{"compound": "γ-MoC", "space_group": "P-6m2", "system": "+1.5% uniaxial strain along [11-20]", "method": "PET-OMat-S (machine-learned potential)", "energy relative to the unstrained structure [meV atom⁻¹]": 3.542, "uniaxial stress (tension positive) [GPa]": 7.468}
{"compound": "zinc-blende InP", "space_group": "F4̄3m, No. 216", "system": "(110) plane strained biaxially by -2%", "method": "Vashishta (force field)", "energy relative to the unstrained structure [meV atom⁻¹]": 7.788, "average in-plane normal stress (+ tensile, − compressive) [GPa]": -2.454}
{"compound": "anatase TiO₂", "space_group": "I4₁/amd, No. 141", "system": "+2% biaxial (001) strain at constant perpendicular cell length", "method": "GFN1-xTB (tight binding)", "energy relative to the unstrained structure [meV atom⁻¹]": 8.581, "average in-plane normal stress (+ tensile, − compressive) [GPa]": 6.353}
{"compound": "MgGeN₂", "space_group": "R3m, No. 160", "system": "(0001) plane strained biaxially by +1.5%", "method": "PET-MAD-S 1.6 (machine-learned potential)", "energy relative to the unstrained structure [meV atom⁻¹]": 5.783, "average in-plane normal stress (+ tensile, − compressive) [GPa]": 4.939}
{"compound": "BaCu₂Se₂", "space_group": "I4/mmm, No. 139", "system": "(001) plane strained biaxially by -1%", "method": "DFT (PBEsol)", "energy relative to the unstrained structure [meV atom⁻¹]": 1.478, "average in-plane normal stress (+ tensile, − compressive) [GPa]": -1.109}
{"compound": "InAl₂PAs₂", "space_group": "P3m1, No. 156", "system": "uniaxial [11̄00] strain of -1.5%", "method": "GFN1-xTB (tight binding)", "energy relative to the unstrained structure [meV atom⁻¹]": 0.896, "uniaxial stress (tension positive) [GPa]": -0.778}
{"compound": "half-Heusler ScNiSb", "space_group": "F-43m", "system": "+1% biaxial strain in the (111) plane", "method": "DFT (LDA)", "energy relative to the unstrained structure [meV atom⁻¹]": 2.458, "average in-plane normal stress (+ tensile, − compressive) [GPa]": 2.279}
{"compound": "zinc-blende AlP", "space_group": "F4̄3m, No. 216", "system": "uniaxial [111] strain of +2%", "method": "GFN1-xTB (tight binding)", "energy relative to the unstrained structure [meV atom⁻¹]": 3.084, "uniaxial stress (tension positive) [GPa]": 2.290}
{"compound": "ordered GeS₀.₅Te₀.₅", "space_group": "R3m, No. 160", "system": "+1.5% biaxial (0001) strain at constant perpendicular cell length", "method": "rev-vdW-DF2", "energy relative to the unstrained structure [meV atom⁻¹]": 4.098, "average in-plane normal stress (+ tensile, − compressive) [GPa]": 1.785}
{"compound": "zinc-blende AlAs", "space_group": "F-43m", "system": "-2.25% biaxial strain in the (001) plane, other dimensions held", "method": "DFT (LDA)", "energy relative to the unstrained structure [meV atom⁻¹]": 12.44, "average in-plane normal stress (+ tensile, − compressive) [GPa]": -4.160}
{"compound": "BN", "space_group": "Fmm2", "system": "+0.5% biaxial strain in the (010) plane", "method": "rev-vdW-DF2", "energy relative to the unstrained structure [meV atom⁻¹]": 1.435, "average in-plane normal stress (+ tensile, − compressive) [GPa]": 5.222}
{"compound": "α-AlF₃", "space_group": "R3̄c, No. 167", "system": "(0001) plane strained biaxially by +1.5%", "method": "PET-OMat-S (machine-learned potential)", "energy relative to the unstrained structure [meV atom⁻¹]": 0.774, "average in-plane normal stress (+ tensile, − compressive) [GPa]": 0.519}
{"compound": "hcp Re", "space_group": "P63/mmc", "system": "-1.5% biaxial strain in the (10-10) plane", "method": "EAM (force field)", "energy relative to the unstrained structure [meV atom⁻¹]": 13.63, "average in-plane normal stress (+ tensile, − compressive) [GPa]": -10.02}
{"compound": "Na", "space_group": "Im-3m", "system": "+3.38% shear strain between [110] and [001]", "method": "EAM (force field)", "energy relative to the unstrained structure [meV atom⁻¹]": 0.787, "shear stress component [GPa]": 0.190}
{"compound": "Ag", "space_group": "Fm-3m", "system": "-2% biaxial strain in the (001) plane", "method": "PBE+D3(BJ)", "remark": "doubtful", "energy relative to the unstrained structure [meV atom⁻¹]": 3.406}
{"compound": "wurtzite ZnO", "space_group": "P6₃mc, No. 186", "system": "(0001) plane strained biaxially by -1.6%", "method": "rigid-ion Morse (force field)", "energy relative to the unstrained structure [meV atom⁻¹]": 3.737, "average in-plane normal stress (+ tensile, − compressive) [GPa]": -3.300}
{"compound": "rock-salt CaS", "space_group": "Fm-3m", "system": "+2.4% biaxial strain in the (001) plane, other dimensions held", "method": "PBE+D3(BJ)", "energy relative to the unstrained structure [meV atom⁻¹]": 11.42, "average in-plane normal stress (+ tensile, − compressive) [GPa]": 3.395}
{"compound": "zinc-blende ZnSe", "system": "uniaxial [111] strain of +2%", "method": "MACE-MPA-0 (machine-learned potential)", "energy relative to the unstrained structure [meV atom⁻¹]": 2.709, "uniaxial stress (tension positive) [GPa]": 1.832}
{"compound": "ordered Ge₀.₂₅Si₀.₇₅", "space_group": "Fmm2, No. 42", "system": "uniaxial ε_[100] = +2%, ε_⊥ = 0", "method": "Tersoff (force field)", "energy relative to the unstrained structure [meV atom⁻¹]": 5.129, "uniaxial stress (tension positive) [GPa]": 3.692}
{"compound": "CrB-type NbB", "space_group": "Cmcm, No. 63", "system": "uniaxial [010] strain of +0.5%", "method": "SevenNet-0 (machine-learned potential)", "energy relative to the unstrained structure [meV atom⁻¹]": 0.198, "uniaxial stress (tension positive) [GPa]": 1.132}
{"compound": "wurtzite ZnS", "space_group": "P6₃mc, No. 186", "system": "uniaxial [0001] strain of -0.5%", "method": "Stillinger-Weber (force field)", "energy relative to the unstrained structure [meV atom⁻¹]": 0.106, "uniaxial stress (tension positive) [GPa]": -0.337}
{"compound": "hexagonal graphite (C)", "system": "+4.5% shear, axes [11̄00] and [112̄0]", "method": "GFN1-xTB (tight binding)", "energy relative to the unstrained structure [meV atom⁻¹]": 21.53, "shear stress component [GPa]": 18.30}
{"compound": "Ta", "space_group": "Im3̄m, No. 229", "system": "(001) plane strained biaxially by +1%", "method": "PET-OMAD-S (machine-learned potential)", "energy relative to the unstrained structure [meV atom⁻¹]": 1.211, "average in-plane normal stress (+ tensile, − compressive) [GPa]": 1.110}
{"compound": "Li3As", "space_group": "P63/mmc", "system": "+3% uniaxial strain along [0001]", "method": "RPBE", "energy relative to the unstrained structure [meV atom⁻¹]": 3.679, "uniaxial stress (tension positive) [GPa]": 2.172}